First-principles data

Q: What does HSE06 on r²SCAN geometries give for an O atom (bonded to 1 In and 3 Zn; 3.03 Å from the defect) at an O vacancy holding one H (charge -1; as H on metal; the missing O was bonded to 4 Zn; nearest metals Zn at 1.8 Å, Zn at 1.9 Å, Zn at 2.1 Å, Zn at 2.1 Å and Ga at 3.5 Å) in amorphous 5:1:6 indium-gallium-zinc oxide (remark: such values missed their lab check; a learned potential made the glass; it may ionize in a larger cell; metals trap two of the electrons, and in HSE06 such forms are almost never as stable as charge +1)?
A: The quadrupole coupling C_Q of ¹⁷O is 1.93 MHz.